First-principles data

r²SCAN on HSE06 geometries run on α-aluminium oxide, S at the O position (S_O), charge +1, spin 1/2, about C2 symmetry, nucleus: O with 4 Al at 1.84 to 2.06 Å, 2.74 Å from the atom with the most spin, mean of 2 alike (remark: this charge is never the stable one) finished: e²qQ/h for ¹⁷O = 2.37 MHz, spin density integrated over the atom's Voronoi cell = 0.013 electrons
r²SCAN on HSE06 geometries run on monoclinic hafnium dioxide, vanadium at the Hf position, charge +2, spin 1/2, about C1 symmetry, nucleus: O with 1 V at 1.73 Å and 2 Hf at 2.25 to 2.44 Å, 2.58 Å from the atom with the most spin (remark: a lower, rearranged state exists) finished: e²qQ/h for ¹⁷O = -1.55 MHz, spin density integrated over the atom's Voronoi cell = 0.028 electrons